First-principles data

PBEsol run on TaCo2Al in Fm-3m finished: formation energy from the elements = -0.48 eV atom⁻¹
PBEsol+D3 run on CdSnCl6 in P312 finished: lowest optical phonon frequency at Γ (imaginary shown as negative) = 35.61 cm^-1
LDA run on FeNi5As in P4/mmm, under 7.5 GPa pressure finished: magnetization M = 0.65 Bohr magnetons per atom
PBEsol run on TlCuF3 in Pm-3m (remark: doubtful) finished: formation energy from the elements = -1.59 eV atom⁻¹